Calculated properties

In₂Al₂N₃P [C2, no. 5] was studied in PBEsol, where its formation energy equals -0.54 eV/atom.
LiCuH [P4/mmm] was studied in PBEsol, where its elastic modulus C13 equals 39.04 GPa, its elastic modulus C33 equals 75.93 GPa, its elastic modulus C44 equals 39.08 GPa, its polarization-averaged intraband plasma energy equals 6.917 eV, its ħω_p,ab equals 7.367 eV and its c-axis Drude plasma frequency equals 5.917 eV.
CrCuSe₄ [P2/m, no. 10] was studied in GAM, where its net spin moment equals 0.00 μB/atom.
GaAlB₃N₅ [R3m, no. 160] (at 10 GPa) was studied in HSE06, where its calculated band gap equals 3.56 eV.
Ba₂Ag₅YSe₅S [Cm, no. 8] was studied in SevenNet-0 (machine-learned potential), where its mean atomic volume equals 26.0 Å³ per atom.
Within PBEsol, K₂NaH₃F₆ [C2/m, no. 12] is found to have a formation energy of -2.31 eV/atom.
Within PBEsol+DMFT, CoNiTe₄ [P2₁/c, no. 14] is found to have a largest screened d-shell local moment in the paramagnetic phase of 0.227 μ_B, a highest instantaneous on-site magnetic moment of the d electrons of 1.379 μ_B and a quasi-particle mass in units of the bare band mass of 1.363.
Within PET-MAD-S 1.6 (machine-learned potential), LuPdCuSn [F4̄3m, no. 216] is found to have an incompressibility of 106 GPa.